{"formula": "Zr6Ru5Pd", "sg": "Immm", "xc": "DFT (r2SCAN)", "average interband ε₂ between 800 and 2500 nm": 41}
{"formula": "Ba2ZnBiSb", "sg": "Cmc21", "xc": "r2SCAN+rVV10", "B/G ratio": 1.91, "longitudinal wave velocity [km/s]": 3.02, "shear-wave speed cs [km/s]": 1.68, "average sound speed v_avg [km/s]": 1.87, "characteristic Debye temperature Θ [K]": 167, "amorphous limit of the lattice thermal conductivity [W m⁻¹ K⁻¹]": 0.32}
{"formula": "CaNbIr", "sg": "P4/nmm, #129", "xc": "DFT (r2SCAN)", "nearest-neighbour Nb–Ir distance [Å]": 2.56, "nearest-neighbour Ca–Ir distance [Å]": 3.18}
{"formula": "In3Ga8Sn", "sg": "P3m1", "xc": "DFT (r2SCAN)", "electric field gradient (EFG) Vzz at tin nuclei [×10²¹ V/m²]": -3.76, "tin electric field gradient (EFG) asymmetry parameter": 0.00}
{"formula": "C2H9N4O5P", "sg": "P-1, #2", "xc": "r2SCAN+rVV10", "electron effective mass m* [mₑ]": 5.50}
{"formula": "V4FeGaC2", "sg": "P-6m2, #187", "xc": "DFT (r2SCAN)", "width of the photon-energy range with hyperbolic dispersion [eV]": 0.00, "average interband ε₂ between 800 and 2500 nm": 40}
{"formula": "Lu2CuB4O10", "sg": "P21/c, #14", "xc": "r2SCAN+U", "2p-projected electron count per B site in the occupied bands": 1.0, "DOS-weighted average of E − E_VBM over occupied B 2p states [eV]": -5.82, "2p-projected electron count per O site in the occupied bands": 4.9, "DOS-weighted average of E − E_VBM over occupied O 2p states [eV]": -3.50}
{"formula": "ScAg2In", "sg": "P63/mmc, #194", "xc": "DFT (r2SCAN)", "ρ × λ (worst axis) [×10⁻¹⁶ Ω m²]": 18.7}
{"formula": "V2P", "sg": "P-62m", "xc": "DFT (r2SCAN)", "position of the reflectivity dip [nm]": 500, "dip reflectance [%]": 56}
{"formula": "PmTbS3", "sg": "Pnma", "xc": "DFT (r2SCAN)", "remark": "4f levels left out", "calculated energy gap [eV]": 1.06}
{"formula": "Fr2HgCl4", "sg": "I4/mmm, #139", "xc": "r2SCAN+rVV10", "G [GPa]": 5.1, "elastic modulus (E) [GPa]": 14.2, "Poisson's ratio": 0.39, "calculated density [g/cm³]": 5.34, "bulk modulus [GPa]": 20.2, "AU": 5.4}
{"formula": "KRh2As2", "sg": "I4/mmm, #139", "xc": "DFT (r2SCAN)", "imaginary part of the interband dielectric function at 0.5 eV": 6.3, "imaginary part of the interband dielectric function at 0.75 eV": 8.6, "imaginary part of the interband dielectric function at 1 eV": 9.7, "imaginary part of the interband dielectric function at 1.25 eV": 9.3, "imaginary part of the interband dielectric function at 1.5 eV": 7.7, "imaginary part of the interband dielectric function at 2 eV": 8.6}